* CsTlRuF6 [F-43m, no. 216]: WC (remark: doubtful: it includes the strain energy of another functional's geometry) formation energy per atom -2.05 eV/atom
* Hf2ScN [P6_3/mmc, no. 194]: rMS-RPBEl (remark: doubtful: it includes the strain energy of another functional's geometry) formation energy per atom -0.79 eV/atom
* Li2SrPH [Cmcm, no. 63]: DFT (LDA) (remark: doubtful: it includes the strain energy of another functional's geometry) formation energy per atom -0.83 eV/atom
* KLiMg3O4 [Cm, no. 8]: DFT-PBEsol formation energy per atom -2.33 eV/atom
* YScInN3 [Imm2, no. 44]: AM05 (remark: doubtful: it includes the strain energy of another functional's geometry) formation energy per atom -1.31 eV/atom
* Cu2GeP2 [I-42d, no. 122]: rSCAN (remark: doubtful: it includes the strain energy of another functional's geometry) formation energy per atom -0.02 eV/atom
* NiPt2Cu5 [Pmmm, no. 47]: DFT (r2SCAN) formation energy per atom -0.08 eV/atom
* SiGe7N16 [R-3, no. 148]: PET-OMat-S (machine-learned potential) formation energy per atom 0.12 eV/atom